Crystal; Symmetry; Case; Functional; DOS near E_F (about ±0.4 eV) [states/eV per atom]
NbSnY; P4/nmm, no. 129; -; r²SCAN+D3(BJ)-ATM; 0.759
LaMgNi2Si2; P-3m1, no. 164; neutral vacancy on the silicon sublattice, 24-atom cell; PBEsol; 0.590